First-principles data

PBEsol on rescaled r²SCAN geometries gives a free-standing 0.44 nm diameter [111] nanowire of RhAl (Pm-3m) (6 atoms per repeat, as Al3Rh3) (remark: its moments gain little, and may vanish with more k-points) an electronic density of states at the Fermi energy, N(E_F) of 1.33 states/(eV atom).
r2SCAN meta-GGA predicts that a free-standing 0.48 nm diameter [111] nanowire of Cu (Fm-3m) (10 atoms per repeat) (remark: partly reconstructed from the ideal cut) has an electronic density of states at the Fermi energy, N(E_F) of 0.243 states/(eV atom).
DFT (PBEsol) gives H atoms dispersed at random in the lattice interstices of MoSi2 (No. 139) (defect-to-lattice-site ratio 5.8:100) an electronic density of states at the Fermi energy, N(E_F) of 0.20 states/(eV atom).
r2SCAN meta-GGA predicts that a suspended (10-10)-oriented film, 0.76 nm in thickness, of WC (No. 187) (6 atomic planes, top and bottom surfaces differ, upper one terminated by C) (remark: a lower magnetic state may have been missed; magnetic here, unlike the bulk, perhaps spuriously; functionals differ widely on its moments) has an electronic density of states at the Fermi energy, N(E_F) of 0.539 states/(eV atom).
r²SCAN on rescaled PBEsol geometries predicts that a free-standing 0.8 nm thick (110) film of CoAl (Pm-3m) (4 atomic layers, with 8.9 H atoms/nm² adsorbed in an ordered layer on the top face) has an electronic density of states D(E_F) per atom of the conducting material of 0.718 states/(eV atom).
PBEsol + non-self-consistent spin-orbit coupling on rescaled r²SCAN geometries predicts that a suspended (0001)-oriented film, 2.99 nm in thickness, of Ru (No. 194) (14-layer slab) has an electronic density of states at the Fermi energy, N(E_F) of 0.919 states/(eV atom).
PBEsol on rescaled r²SCAN geometries predicts that an isolated [110] nanowire with a diameter of 1.52 nm, made of RuAl (No. 221) (58 atoms/cell, cell formula Al29Ru29) (remark: functionals differ widely on its moments) has an electronic density of states at the Fermi energy, N(E_F) of 0.859 states/(eV atom).
RPBE on rescaled r²SCAN geometries gives an isolated [110] nanowire with a diameter of 0.8 nm, made of PtAl (No. 198) (24 atoms/cell, cell formula Al12Pt12) an electronic density of states at the Fermi energy, N(E_F) of 0.496 states/(eV atom).
r2SCAN meta-GGA gives a free-standing 0.62 nm thick (111) film of NiSi2 (Fm-3m) (6 atomic layers, both faces Si-terminated and cut 0.78 Å above the next Ni layer) (remark: a slightly lower magnetic state may exist) an electronic density of states at the Fermi energy, N(E_F) of 0.700 states/(eV atom).
r²SCAN on PBEsol geometries gives randomly placed Ni vacancies in NiSi (Pnma) (12.0 per 100 lattice sites, or 24% of the Ni sites) (remark: a cell changed shape, which a film might not allow) an electronic density of states at the Fermi energy, N(E_F) of 0.28 states/(eV atom).
LDA on PBEsol geometries gives N atoms dispersed at random in the lattice interstices of Ir (No. 225) (defect-to-lattice-site ratio 2.9:100) an electronic density of states at the Fermi energy, N(E_F) of 0.90 states/(eV atom).
r²SCAN on PBEsol geometries predicts that randomly placed interstitial O atoms in Ni2Al3 (P-3m1) (3.0 per 100 lattice sites, begun on the site that a DFT search chose) (remark: the interstitials may not be on their most stable site; many interstitials left their starting site) has an electronic density of states at the Fermi energy, N(E_F) of 0.24 states/(eV atom).
r2SCAN meta-GGA predicts that an isolated [111] nanowire with a diameter of 0.49 nm, made of Ta (No. 229) (3 atoms per period) (remark: magnetic here, unlike the bulk, perhaps spuriously; functionals differ widely on its moments; another spin state competes) has an electronic density of states at the Fermi energy, N(E_F) of 1.22 states/(eV atom).
r²SCAN on PBEsol geometries gives random vacancies on the Ti sublattice of TiN (No. 225) (12% of Ti sites, equivalent to 5.8 per 100 total lattice sites) an electronic density of states at the Fermi energy, N(E_F) of 0.29 states/(eV atom).
RPBE on rescaled r²SCAN geometries gives an isolated [110] nanowire with a diameter of 1.15 nm, made of NiAl (No. 221) (36 atoms/cell, cell formula Al18Ni18) (remark: functionals differ widely on its moments; its moments gain little, and may vanish with more k-points) an electronic density of states at the Fermi energy, N(E_F) of 0.779 states/(eV atom).
PBEsol on rescaled r²SCAN geometries predicts that a suspended (111)-oriented film, 1.83 nm in thickness, of W (No. 229) (20-layer slab) has an electronic density of states at the Fermi energy, N(E_F) of 0.419 states/(eV atom).
PBEsol on rescaled r²SCAN geometries predicts that a free-standing 0.62 nm diameter [001] nanowire of RhSi (Pnma) (14 atoms per repeat, as Rh7Si7) has an electronic density of states at the Fermi energy, N(E_F) of 0.194 states/(eV atom).
PBEsol + non-self-consistent spin-orbit coupling on rescaled r²SCAN geometries gives a suspended (111)-oriented film, 1.37 nm in thickness, of Mo (No. 229) (15-layer slab) an electronic density of states at the Fermi energy, N(E_F) of 0.758 states/(eV atom).
r2SCAN meta-GGA gives a free-standing 3.07 nm thick (111) film of CoSi2 (Fm-3m) (30 atomic layers, both faces Si-terminated and cut 0.77 Å above the next Co layer) an electronic density of states at the Fermi energy, N(E_F) of 0.405 states/(eV atom).
r²SCAN on PBEsol geometries gives Si randomly substituted for Rh in Rh (No. 225) (defect-to-lattice-site ratio 12.0:100) an electronic density of states at the Fermi energy, N(E_F) of 1.1 states/(eV atom).
r2SCAN meta-GGA predicts that a free-standing 0.61 nm diameter [111] nanowire of Al3Sc (Pm-3m) (12 atoms per repeat, as Al9Sc3) (remark: magnetic here, unlike the bulk, perhaps spuriously; functionals differ widely on its moments; another spin state competes) has an electronic density of states at the Fermi energy, N(E_F) of 0.277 states/(eV atom).
r²SCAN on PBEsol geometries gives random vacancies on the Ti sublattice of Al3Ti (No. 139) (D0₂₂-type, defect concentration 48% on the titanium sublattice, 12.0 per 100 sites overall) (remark: many defects may have changed form on relaxing; a cell changed shape, which a film might not allow) an electronic density of states at the Fermi energy, N(E_F) of 0.42 states/(eV atom).
PBEsol + non-self-consistent spin-orbit coupling on rescaled r²SCAN geometries gives a suspended (111)-oriented film, 3.08 nm in thickness, of Ag (No. 225) (13-layer slab) an electronic density of states at the Fermi energy, N(E_F) of 0.277 states/(eV atom).
LDA on PBEsol geometries gives amorphous CuAl (melt-quenched) (remark: a learned potential made the glass) a D(E_F) of 0.28 states/(eV atom) and an energy above the C2/m crystal of 0.126 eV/atom.